Calculated properties

| crystal | space group | system | method | remark | result | lab value |
|---|---|---|---|---|---|---|
| tetragonal perovskite PTO | - | - | LDA+U | - | calculated largest energy gap near the Fermi level 2.099 eV; calculated HOMO-LUMO energy gap ΔEHL 2.099 eV | - |
| CoPd | C2/m | (001) surface, 8.7 Å film | PBEsol | - | magnetic moment 1.15 μB per atom | - |
| (1 0 0) Co2HfSi2 surface | I4/mmm, #139 | film 5.5 angstroms in thickness | PBE | - | density of electronic states g(E) within roughly 0.2 eV on either side of the Fermi level 0.997 states/eV per atom | - |
| sodium zinc antimonide | - | thin (100)-oriented layer, ~9 Å thick, outermost Zn replaced by Hg | LDA | - | E_vac − EF 3.73 eV | - |
| HfZr | P-6m2, #187 | molybdenum-on-hafnium substitution (MoHf), substituted fraction x = 1/18 | PBEsol | - | substitution energy E_sub 1.20 eV | - |
| AlBN2 | Pmc21, #26 | - | r²SCAN | - | static dielectric constant κ 10.7 | - |
| titanium carbide | - | thin (001)-oriented layer, ~11 Å thick, outermost Ti replaced by Nb | PBEsol | - | E_vac − EF 3.58 eV | - |
| Ti2MoAl | Fm-3m, #225 | - | PBEsol | - | heat of formation -0.31 eV per atom | - |
| Janus PtSSe | P3m1 | sheet, 1 layer | optB88-vdW | doubtful | electron affinity 5.04 eV | - |
| MgCd2ZnO4 | P3m1, #156 | neutral zinc interstitial (Zn_i), 32-atom supercell, referenced to the pure elements | PBEsol | - | formation enthalpy 0.64 eV | - |
| PbHgSe2 | R3m, #160 | 2D sheet, 3-layer slab | LDA | - | cleavage energy Ecl 0.23 J m-2 | - |
| GaAl3N4 | P3m1, #156 | neutral aluminum monovacancy (VAl) (site 1 of 3), 32-atom simulation cell, +3% equibiaxial strain parallel to (0001) | PBEsol | - | mean outward displacement of first-shell atoms from the defect site 0.229 Å; largest displacement magnitude among host-lattice atoms 0.238 Å | - |
| (0 0 1) C49-titanium disilicide surface | - | film 8.9 angstroms in thickness | r²SCAN | doubtful | density of electronic states g(E) within roughly 0.2 eV on either side of the Fermi level 0.311 states/eV per atom | - |
| AlN | F-43m | neutral Li interstitial, 32-atom cell, Al-rich | MS2 | doubtful: it includes the strain energy of another functional's geometry | formation enthalpy 2.50 eV | - |
| (1 1 0) Cs2NaFeF6 surface | Fm-3m, #225 | film 9.2 angstroms in thickness | PBEsol | - | magnetic moment 0.50 μB per atom | - |
| RuCoAl2 | Fm-3m, #225 | zinc-on-ruthenium substitution (ZnRu), substituted fraction x = 1/8 | WC | - | density of electronic states g(E) within roughly 0.4 eV on either side of the Fermi level 0.394 states/eV per atom | - |
| β-germanium nitride | P63/m, #176 | neutral oxygen interstitial (O_i), calculated in a cell of 28 atoms | HSE06 | - | calculated largest energy gap near the Fermi level 3.355 eV; calculated HOMO-LUMO energy gap ΔEHL 3.355 eV | - |
| β-Sn3N4 | P63/m | (0001) surface, 8.6 Å film | PBE+D3(BJ) | doubtful: it includes the strain energy of another functional's geometry | surface formation energy 1.76 J m-2 | - |
| TiCoNi2Si2 | Pmc21, #26 | neutral silicon monovacancy (VSi) (next to 1 Co, 4 Ni and 4 Ti), 24-atom supercell, referenced to the pure elements | PET-OMat-S (machine-learned potential) | - | formation enthalpy 2.19 eV | - |
| TaRe | Cmmm | (100) surface, 6.3 Å film | PET-OMat-S (machine-learned potential) | - | surface formation energy 3.28 J m-2 | - |
| SnPtS2Se2 | Pm | Ga substituting for Sn, 1 in 4 | PET-MAD-S 1.6 (machine-learned potential) | doubtful: it includes the strain energy of another functional's geometry | substitution energy E_sub 0.18 eV | - |
| ScGaO3 | R32 | - | PBEsol | - | calculated density 5.081 g cm⁻³; average nearest-neighbor distance 1.992 Å; cell parameter a 5.145 Å; unit cell dimension c 13.91 Å; average distance d_avg from Ga to the 6 nearest atoms 2.024 Å | - |
| MnSb2F12 | - | tin-on-antimony substitution (SnSb) in a sheet, with 25% tin | HSE06 | - | calculated largest energy gap near the Fermi level 1.827 eV; calculated HOMO-LUMO energy gap ΔEHL 1.351 eV; total spin moment ms of the cell 9 Bohr magnetons; maximum site-projected spin moment 4.633 Bohr magnetons | - |
| RuRhAgAl | F-43m | (110) surface, 4.4 Å film | PET-OMat-S (machine-learned potential) | - | surface formation energy 1.41 J m-2 | - |
| HgCdSeTe | R3m, #160 | neutral mercury monovacancy (VHg), calculated in a cell of 28 atoms | PBE | - | calculated HOMO-LUMO energy gap ΔEHL 0.000 eV | - |
| Zn2SnGeN4 | Pc, #7 | neutral nitrogen monovacancy (VN) (site 4 of 4), calculated in a cell of 32 atoms | PBE | - | mean outward displacement of first-shell atoms from the defect site 0.051 Å; largest displacement magnitude among host-lattice atoms 0.250 Å | - |
| (1 1 0) rock-salt magnesium selenide surface | Fm-3m, #225 | film 11.7 angstroms in thickness | HSE06 | - | calculated band-gap energy 2.05 eV | bulk MgSe (zinc blende, F-43m): band gap 4.05 eV (300 K) |
| TiMoN2 | P-3m1 | - | PBEsol | doubtful | density of electronic states g(E) within roughly 0.2 eV on either side of the Fermi level 0.288 states/eV per atom | - |
| zirconium titanate | I41md, #109 | - | PBEsol | - | hole eff. mass (directional harmonic avg.) 2.126 m_e; highest Γ-point phonon frequency of the simulation cell 786.8 1/cm | - |
| AlNbN2Br2 | Pm, #6 | 2D sheet, 1L nanosheet | PBE+D3(BJ) | - | calculated minimum direct band gap 1.983 eV | - |
| FeB-type lanthanum monosilicide | Pnma, #62 | arsenic-on-silicon substitution (AsSi), substituted fraction x = 1/16 | PBEsol | - | substitution energy E_sub -0.70 eV | - |
| (11-20) HCdOCl surface | P63mc, #186 | film 5.5 angstroms in thickness | HSE06@PBE | - | calculated band-gap energy 4.42 eV | - |